ScAl7N8 (space group #8), point defect Ru_Sc, atomically ordered alloy; DFT-r2SCAN (remark: this charge state isn't settled); distance from the Ru atom to its nearest neighbour, N (charge -1) 2.05 Å; displacement of the Ru atom from the lattice site (charge -1) 0.31 Å